First-principles data

Calculations on tetragonal Ca₂Pt₄InSi₃ [P4̄m2, #115] with r²SCAN yield a mean Bader effective charge Q_B of Ca of 1.45 e, a mean Bader effective charge Q_B of Pt of -1.48 e, a mean Bader effective charge Q_B of In of 0.64 e and a mean Bader effective charge Q_B of Si of 0.80 e.

With r²SCAN+rVV10, we obtain for UP2S6 [P42/m] a mean Bader effective charge Q_B of U of 2.15 e, a mean Bader effective charge Q_B of P of 1.34 e and a mean Bader effective charge Q_B of S of -0.80 e.

Calculations on ErAgSn [P63mc] with r²SCAN yield a mean Bader effective charge Q_B of Er of 1.58 e, a mean Bader effective charge Q_B of Ag of -0.79 e and a mean Bader effective charge Q_B of Sn of -0.78 e.

With r²SCAN+U, we obtain for Ca2MnO4 [I41/acd] a mean Bader effective charge Q_B of Ca of 1.58 e, a mean Bader effective charge Q_B of Mn of 2.01 e and a mean Bader effective charge Q_B of O of -1.29 e.

Calculations on trigonal P [P3̄m1, #164] with r²SCAN+rVV10 yield a mean Bader effective charge Q_B of P of 0.00 e.

Calculations on tetragonal Ba₂IrZn₃Sn₄ [P4̄m2, #115] with r²SCAN yield a mean Bader effective charge Q_B of Ba of 1.25 e, a mean Bader effective charge Q_B of Ir of -1.19 e, a mean Bader effective charge Q_B of Zn of -0.12 e and a mean Bader effective charge Q_B of Sn of -0.24 e.

With r²SCAN, we obtain for Ga-I a mean Bader effective charge Q_B of Ga of 0.00 e.

With r²SCAN+rVV10, we obtain for KAgSnBr6 [P-31c] a mean Bader effective charge Q_B of K of 0.85 e, a mean Bader effective charge Q_B of Ag of 0.55 e, a mean Bader effective charge Q_B of Sn of 1.81 e and a mean Bader effective charge Q_B of Br of -0.53 e.